rev-vdW-DF2 gives the band of the antisymmetric Si-Cl stretch of Cl bonded to Si (mixed with the skeletal bend at Si bonded to three Cl and O; 2 modes per cell) at the reacting site after the step Hf-O-H* + SiCl4 → Hf-O-SiCl3* + HCl (earlier: HfCl4 binds at O-H and loses Cl as HCl, then H2O replaces the grafted group's Cl with OH, releasing HCl (three times)) on α-cristobalite SiO2(101) surface with 4.9 single silanol groups per nm² (A_cell = 1.6 nm²) (remark: the product may have lower forms) a mean internuclear distance r of the bonds taking part in the stretch of 2.046 Å.
rev-vdW-DF2 gives the band of the Sb-H stretch of SbH2 bonded to Si (the lower in wavenumber of 2 such; one mode per cell) at the reacting site after the step SbH3(g) → SbH2* + H* (at the two atoms of one dimer (bare Si and bare Si)) on clean (2 × 1) Si(001) surface (A_cell = 2.4 nm²) (remark: the product may have lower forms) a mean internuclear distance r of the bonds taking part in the stretch of 1.751 Å.